CuTe2Y [P2/m] by r2SCAN+rVV10 -> CB to CB+1 separation ΔE at the CBM k-point 0.66 eV, smallest separation ΔE_min to the next band for near-edge hole states 0.00 eV, lowest hole effective mass in any crystal direction 0.30 m_e, mh* along the heaviest direction 0.62 m_e, energy separation between the VBM and the opposite-spin valence band edge 0.00 eV, splitting between the top two valence bands at the VBM 0.02 eV
Cd3ZnSe4 [P-43m] by r2SCAN -> CB to CB+1 separation ΔE at the CBM k-point 2.33 eV, smallest separation ΔE_min to the next band for near-edge hole states 0.00 eV, lowest hole effective mass in any crystal direction 0.82 m_e, mh* along the heaviest direction 0.82 m_e, energy separation between the VBM and the opposite-spin valence band edge 0.00 eV, splitting between the top two valence bands at the VBM 0.00 eV